Computed values

The densely packed step exposing a triangular microfacet (step B) on the (111) facet of cobalt disilicide (fluorite structure, unreconstructed, terrace ending in a whole Si-Co-Si layer, one layer high, from the vicinal (553) surface with terraces 14.1 Å wide, lowest-energy edge termination in PBEsol at midway chemical potentials, whose least coordinated atom is Co with 6 neighbours, stoichiometric) was studied in PBEsol (remark: the same calculation in r2SCAN+rVV10 missed its lab check), where its energy to form one repeat length of step edge equals 649 meV and its step formation energy β per unit length equals 172.8 meV/Å.
Within r2SCAN on r2SCAN+rVV10 geometries, a surface Si atom (bonded to 4 O, and to O of the adsorbate; 1.5 Å below the adsorbate-free surface's top heavy atom) beside intact adsorbed EtOH on dehydrated amorphous SiO2 with strained, exposed Si sites and 1.4 free OH/nm² (coverage 0.69 per nm²) (remark: one small patch, and a learned potential made the glass; the surface is metastable, as it has a lower form) is found to have a ground-state QTAIM charge of Si of 3.23 e and a Bader charge on Si in the core-hole state, including the charge of the hole of 3.36 e.
Within scalar-relativistic LDA, an isolated Cd⁰–Te⁰ atom pair (lowest electronic state found, head-on collision, by centre-of-mass energy) (remark: not checked against measurements) is found to have a classical turning point at 1 eV of 2.029 angstrom, a classical turning point at 3 eV of 1.920 angstrom, a classical turning point at 10 eV of 1.726 angstrom, a classical turning point at 30 eV of 1.496 angstrom, a classical turning point at 100 eV of 1.227 angstrom and a classical turning point at 300 eV of 0.986 angstrom.
Within transition-state theory on ωB97M-V//PBE0-D3(BJ), the gas-phase reaction Mo(NMe2)4 → MoH(NMe2)3 + MeN=CH2 (remark: not checked against measurements; the saddle lies below the separated products; unsure, as CCSD(T) disagrees; a ground state's spin is unsure; the products need a change of spin) is found to have a log10 k∞ (s⁻¹) at 200 °C of -1.4, a log10 k∞ (s⁻¹) at 300 °C of 1.2 and a log10 k∞ (s⁻¹) at 400 °C of 3.1.